Within PET-OMAD-S+D3(BJ) (machine-learned potential), AlGaSe2 (Cm) is found to have an arithmetic mean of the Voigt and Reuss shear moduli of 20.85 GPa, an isotropic Young's modulus in the Voigt–Reuss–Hill (VRH) scheme of 52.93 GPa and a ν_H of 0.270.
Within MACE-MPA-0 (machine-learned potential), Pd₂AuCoSn₄ (P3̄m1) is found to have a single-crystal elastic constant C44 of 44.28 GPa, a ν_H of 0.356, a speed of sound (longitudinal, polycrystalline) of 3.664 km s⁻¹, a v_t (polycrystal) of 1.730 km s⁻¹ and an elastic-constant Debye temperature T_D of 212.1 K.
Within PBEsol, Sr2AlNbO6 (Fm-3m) (+1.5% biaxial strain in the (001) plane) is found to have an effective mass of electrons of 0.88 m₀.
IrPt₂Cu₃ (Pmmm) was studied in HSE06, where its frequency of the lowest Γ-point optical mode (negative values denote imaginary frequencies) equals 75.64 1/cm.
Pd₆Se (R3̄m) (uniaxially strained by -2% along [11̄00]) was studied in r2SCAN, where its volume per atom equals 15.4 Å³ per atom.
Within LDA, Pt3AgCu4 (Pmm2) (remark: doubtful: it includes the strain energy of another functional's geometry) is found to have an E_f of -0.05 eV per atom.
Nb₆FeBi₂ (P6̄2m) (-4.5% biaxial (112̄0) strain at constant perpendicular cell length) was studied in MACE-MPA-0 (machine-learned potential), where its strain energy equals 105.7 meV per atom and its direction-averaged in-plane stress σ_ip (positive for tension) equals -22.61 GPa.
Within PBEsol+SOC, Ca₄MgIn₃ (R3̄m) is found to have a theoretical electronic band gap of 0.00 eV.